{"formula": "Ge3Se2I2", "sg": "C2/m", "xc": "r2SCAN+rVV10", "atomic volume [A^3/atom]": 28.6}
{"formula": "monoclinic Hf3PbO8", "sg": "P2, #3", "xc": "DFT-r2SCAN", "calculated direct band gap [eV]": 2.93, "calculated E_g (with SOC) [eV]": 2.91}
{"formula": "monoclinic Co4Fe", "sg": "C2/m, #12", "xc": "DFT-r2SCAN", "nearest-neighbour Co–Co distance [Å]": 2.42, "nearest-neighbour Fe–Co distance [Å]": 2.43}
{"formula": "monoclinic Pb2TlKCl8", "sg": "P2/m, #10", "xc": "r2SCAN+rVV10", "nearest-neighbour Tl–Cl distance [Å]": 2.60, "nearest-neighbour Pb–Cl distance [Å]": 2.80, "nearest-neighbour K–Cl distance [Å]": 3.00}
{"formula": "Bi5CuS8", "sg": "F-43m", "xc": "r2SCAN+rVV10 shifted to the HSE06 gap", "direct contribution to the absorption coefficient at 589 nm [per μm]": 7.2, "maximum theoretical PV efficiency for a 0.5-micrometer-thick absorber (direct absorption only) [%]": 21.2}
{"formula": "tetragonal Mn2GdGe2", "sg": "I4/mmm, #139", "xc": "DFT-r2SCAN", "C11 [GPa]": 149, "C12 [GPa]": 42.7, "C13 [GPa]": 51.2, "C33 [GPa]": 152, "C44 [GPa]": 52.4, "C66 [GPa]": 54.5}
{"formula": "Au8Ga2Si", "sg": "C2/m", "xc": "DFT-r2SCAN", "mean Bader effective charge Q_B of Au [e]": -0.33, "mean Bader effective charge Q_B of Ga [e]": 0.78, "mean Bader effective charge Q_B of Si [e]": 1.10}
{"formula": "K2ZnCr4O14·2H2O", "sg": "P-1", "xc": "DFT-r2SCAN", "B_0 [GPa]": 27}
{"formula": "Zn2InRuO6", "sg": "C2/c", "xc": "DFT-r2SCAN", "hull distance [meV atom⁻¹]": 24, "cohesive energy [eV per atom]": 4.34, "volumetric mass density [g/cm³]": 6.18}
{"formula": "tetragonal AgPt9V2", "sg": "P4/mmm, #123", "xc": "DFT-r2SCAN", "largest sphere-integrated spin magnetisation [μB]": 1.33}
{"formula": "Mg6Pd5Sb", "sg": "Immm", "xc": "DFT-r2SCAN", "formation energy per atom [eV per atom]": -0.62}
{"formula": "triclinic GaAgIBr3", "sg": "P1, #1", "xc": "r2SCAN+rVV10", "electron effective mass at 10° from [110] [m0]": 0.38, "electron effective mass at 14° from [101] [m0]": 0.45, "electron effective mass at 18° from [1−1−1] [m0]": 0.47}
{"formula": "tetragonal AuAgMg2Ba", "sg": "I4mm, #107", "xc": "DFT-r2SCAN", "electric field gradient (EFG) V_zz at barium nuclei [×10²¹ V/m²]": 1.56, "η_Q(Ba)": 0.00, "modulus of the barium nuclear quadrupole coupling e²Qq/h [MHz]": 8.93, "highest-frequency Ba NQR line [MHz]": 4.46, "electric field gradient (EFG) V_zz at magnesium nuclei [×10²¹ V/m²]": 0.34, "η_Q(Mg)": 0.63}
{"formula": "rhombohedral ZnNi2CoSc4", "sg": "R-3m, #166", "xc": "DFT-r2SCAN", "formation energy per atom [eV per atom]": -0.40}
{"formula": "Sc3Ni2Al7", "sg": "R-3m", "xc": "DFT-r2SCAN", "mean Bader effective charge Q_B of Sc [e]": 1.45, "mean Bader effective charge Q_B of Ni [e]": -3.37, "mean Bader effective charge Q_B of Al [e]": 0.34}
{"formula": "Zr3Pd4Cu2", "sg": "C2/m", "xc": "DFT-r2SCAN", "mean Bader effective charge Q_B of Zr [e]": 1.66, "mean Bader effective charge Q_B of Pd [e]": -1.00, "mean Bader effective charge Q_B of Cu [e]": -0.50}